Task: estimate the r2SCAN meta-GGA result for monoclinic Hf5O2 (space group C2/c).
Answer: average Bader volume per Hf atom 18.9 Å^3 and average Bader volume per O atom 9.9 Å^3

Q: What does r2SCAN meta-GGA give for tetragonal CuAgAu2 (space group P4/mmm)?
A: The average Bader volume per Cu atom is 10.9 Å^3, the average Bader volume per Ag atom is 15.9 Å^3 and the average Bader volume per Au atom is 18.5 Å^3.

Task: estimate the r2SCAN meta-GGA result for PdP2 (space group Pa-3).
Answer: average Bader volume per Pd atom 15.4 Å^3 and average Bader volume per P atom 16.0 Å^3

Q: What does r2SCAN meta-GGA give for orthorhombic Y2FeNi9 (space group Cmmm)?
A: The average Bader volume per Y atom is 14.1 Å^3, the average Bader volume per Fe atom is 12.9 Å^3 and the average Bader volume per Ni atom is 13.3 Å^3.

Q: What does r2SCAN+rVV10 give for monoclinic KSrCuI4 (space group P2_1/m)?
A: The average Bader volume per K atom is 23.2 Å^3, the average Bader volume per Sr atom is 20.9 Å^3, the average Bader volume per Cu atom is 16.1 Å^3 and the average Bader volume per I atom is 49.6 Å^3.

Task: estimate the r2SCAN meta-GGA result for FeNi3Pd6 (space group P21/m).
Answer: average Bader volume per Fe atom 10.7 Å^3, average Bader volume per Ni atom 11.1 Å^3 and average Bader volume per Pd atom 15.3 Å^3

Q: What does r2SCAN+rVV10 give for monoclinic KHf2S4 (space group P2/m)?
A: The average Bader volume per K atom is 21.2 Å^3, the average Bader volume per Hf atom is 12.5 Å^3 and the average Bader volume per S atom is 29.4 Å^3.

Q: What does r2SCAN meta-GGA give for monoclinic NaFeTiS3 (space group P2_1/m)?
A: The average Bader volume per Na atom is 9.8 Å^3, the average Bader volume per Fe atom is 11.5 Å^3, the average Bader volume per Ti atom is 9.4 Å^3 and the average Bader volume per S atom is 27.7 Å^3.

Q: What does r2SCAN+rVV10 give for Pb2US4 (space group Pbam)?
A: The average Bader volume per Pb atom is 25.0 Å^3, the average Bader volume per U atom is 19.9 Å^3 and the average Bader volume per S atom is 28.9 Å^3.

Q: What does r2SCAN meta-GGA give for hexagonal EuMg2Cu9 (space group P6_3/mmc)?
A: The average Bader volume per Eu atom is 17.8 Å^3, the average Bader volume per Mg atom is 6.4 Å^3 and the average Bader volume per Cu atom is 16.0 Å^3.

Q: What does r2SCAN+U+rVV10 give for trigonal Cs3RbMn2Cl9 (space group P-3m1)?
A: The average Bader volume per Cs atom is 38.2 Å^3, the average Bader volume per Rb atom is 26.2 Å^3, the average Bader volume per Mn atom is 10.4 Å^3 and the average Bader volume per Cl atom is 31.4 Å^3.

Q: What does r2SCAN meta-GGA give for monoclinic Sr5Mn2N6 (space group C2/c)?
A: The average Bader volume per Sr atom is 18.5 Å^3, the average Bader volume per Mn atom is 9.8 Å^3 and the average Bader volume per N atom is 18.2 Å^3.

Task: estimate the r2SCAN meta-GGA result for tetragonal Bi2PdO4 (space group I4cm).
Answer: average Bader volume per Bi atom 24.5 Å^3, average Bader volume per Pd atom 14.2 Å^3 and average Bader volume per O atom 13.1 Å^3

Q: What does r2SCAN+rVV10 give for triclinic C7H5AlCl2O2 (space group P-1)?
A: The average Bader volume per Al atom is 4.0 Å^3, the average Bader volume per H atom is 6.5 Å^3, the average Bader volume per C atom is 10.3 Å^3, the average Bader volume per O atom is 16.8 Å^3 and the average Bader volume per Cl atom is 36.9 Å^3.

Q: What does r2SCAN meta-GGA give for Sc5Co4Ag (space group P4/mmm)?
A: The average Bader volume per Sc atom is 11.1 Å^3, the average Bader volume per Co atom is 20.8 Å^3 and the average Bader volume per Ag atom is 25.6 Å^3.

Q: What does r2SCAN meta-GGA give for tetragonal MnPt6Ag (space group P4/mmm)?
A: The average Bader volume per Mn atom is 9.5 Å^3, the average Bader volume per Pt atom is 16.6 Å^3 and the average Bader volume per Ag atom is 13.4 Å^3.

Q: What does r2SCAN meta-GGA give for Mn6CoRu5 (space group Immm)?
A: The average Bader volume per Mn atom is 10.2 Å^3, the average Bader volume per Co atom is 12.8 Å^3 and the average Bader volume per Ru atom is 16.8 Å^3.

Task: estimate the r2SCAN meta-GGA result for cubic TiTaMoRu (space group F-43m).
Answer: average Bader volume per Ti atom 9.6 Å^3, average Bader volume per Ta atom 14.7 Å^3, average Bader volume per Mo atom 18.0 Å^3 and average Bader volume per Ru atom 19.9 Å^3

Q: What does r2SCAN meta-GGA give for SrRh6SiBi3 (space group P-6m2)?
A: The average Bader volume per Sr atom is 17.7 Å^3, the average Bader volume per Rh atom is 18.1 Å^3, the average Bader volume per Si atom is 10.0 Å^3 and the average Bader volume per Bi atom is 22.5 Å^3.

Task: estimate the r2SCAN+rVV10 result for C15H11Cl2NOS (space group P-1).
Answer: average Bader volume per C atom 9.6 Å^3, average Bader volume per H atom 6.2 Å^3, average Bader volume per O atom 17.5 Å^3, average Bader volume per N atom 10.8 Å^3, average Bader volume per S atom 25.7 Å^3 and average Bader volume per Cl atom 30.5 Å^3

Task: estimate the r2SCAN meta-GGA result for rhombohedral Ag3ZnCr8Se16 (space group R3m).
Answer: average Bader volume per Ag atom 22.3 Å^3, average Bader volume per Zn atom 15.3 Å^3, average Bader volume per Cr atom 10.8 Å^3 and average Bader volume per Se atom 27.1 Å^3

Task: estimate the r2SCAN meta-GGA result for orthorhombic NaAcPdO3 (space group Immm).
Answer: average Bader volume per Na atom 8.0 Å^3, average Bader volume per Pd atom 15.9 Å^3, average Bader volume per Ac atom 20.7 Å^3 and average Bader volume per O atom 13.2 Å^3

Task: estimate the r2SCAN meta-GGA result for tetragonal Sr2MgIn (space group P4/mmm).
Answer: average Bader volume per Sr atom 23.4 Å^3, average Bader volume per Mg atom 39.4 Å^3 and average Bader volume per In atom 51.8 Å^3

Task: estimate the r2SCAN meta-GGA result for BaIr2GeAs (space group I4mm).
Answer: average Bader volume per Ba atom 26.5 Å^3, average Bader volume per Ir atom 20.9 Å^3, average Bader volume per Ge atom 19.9 Å^3 and average Bader volume per As atom 20.4 Å^3